{"compound": "gaseous SeCl(OSiMe3)⁻", "system": "doublet, anion of: chloro(trimethylsiloxo)selenium", "method": "ωB97X-D3(BJ)", "Hirshfeld charge of the selenium atom [e]": -0.02, "Hirshfeld charge of the chlorine atom [e]": -0.56, "q_Hirshfeld(OSiMe3) [e]": -0.41, "Hirshfeld spin population on the Se atom": 0.75, "Hirshfeld spin population on the Cl atom": 0.11, "Hirshfeld spin population of the OSiMe3 ligand": 0.13}